According to r²SCAN, an In atom (bonded to 6 O; 3.89 Å from the defect) at interstitial H (charge -1; as H on metal; nearest metals Zn at 1.5 Å, Ga at 2.5 Å, Ga at 2.7 Å, In at 2.9 Å and Ga at 3.0 Å) in InGaZnO4 (amorphous, quench rate = 3 K/ps) (remark: not checked against measurements; a learned potential made the glass; usually not the lowest form at this charge; includes a lasting rearrangement of the glass; without the cell's charged background, about 0.2 eV higher per unit of positive charge; with the core hole its sign may differ) has an initial-state In 1s core-level binding energy shift relative to the In average in the defect-free film of 0.01 eV and an In 1s binding energy shift without final-state effects, relative to the same atom in the absence of the defect of 0.13 eV.